First-principles data

Task: estimate the LDA result for the (11-20) surface of wurtzite AgBr (space group P63mc) (13.1 Å film).
Answer: ionization energy 6.33 eV
As measured, AgBr (Fm-3m) has an ionisation energy of 6 eV (photoemission threshold).

Task: estimate the LDA result for the (1 0 0) surface plane of alpha-anhydrous cadmium sulfate (9.8 Å slab).
Answer: ionization energy 7.90 eV